compound & symmetry & system & theory & surface formation energy [J m-2] \\
\hline
orthorhombic strontium lanthanum ruthenium oxide (SrLaRu$_{2}$O$_{6}$) & Pmn2$_{1}$ & (101) surface & r2SCAN & 1.43 \\
monoclinic thallium tungsten oxide (Tl$_{2}$WO$_{4}$) & C2 & (110) surface & r²SCAN+rVV10 & 0.31 \\
Mg13AlTe7Se7 & R3 & (02-21) surface & r2SCAN & 0.39 \\
Ga2O3 & P63/mmc & (21-30) surface & r2SCAN & 1.30 \\